{"formula": "a-SiO₂ with an OH site density of 4.1 sites/nm²", "case": "reaction O-H* + HfCl4 → O-HfCl3* + HCl at a full inhibitor layer of butylphosphonic acid (bound by BuPO3H2 + OH* → PC4H10O3* + H2O; 3.4 per nm²), less one molecule per cell,, 1.45 nm² supercell", "xc": "rev-vdW-DF2//r2SCAN+rVV10", "remark": "not checked against measurements; one patch of a glass that a learned potential made; the slab has a lower form", "ΔE‡ relative to the separated reactants [eV]": -0.80, "reaction barrier from the adsorbed state [eV]": 1.20, "shift of the transition-state energy by the inhibitor, inhibited less uninhibited surface, each at its best site [eV]": -0.33, "adsorbed-product state energy with respect to the isolated reactants [eV]": -0.82, "overall reaction energy, separated reactants to separated products [eV]": -0.78}
{"formula": "amorphous Si3N4 with 4.3 NH2 and 4.3 NH per nm²", "case": "reaction RuO4 → RuO4* (in which the surface's Si-N bond parts) at a full inhibitor layer of benzotriazole (bound by benzotriazole + NH2* → C6H4N3* + NH3; 3.4 per nm²), 1.16 nm² cell", "xc": "HSE06-D3(BJ)//r2SCAN+rVV10", "remark": "not checked against measurements; a structure isn't fully relaxed; from a constrained structure, not a true saddle; its edge-sharing tetrahedra may be unusually reactive; one patch of a glass that a learned potential made; the slab has a lower form", "ΔE‡ relative to the separated reactants [eV]": 2.22, "reaction barrier from the adsorbed state [eV]": 2.87, "shift of the transition-state energy by the inhibitor, inhibited less uninhibited surface, each at its best site [eV]": 1.67}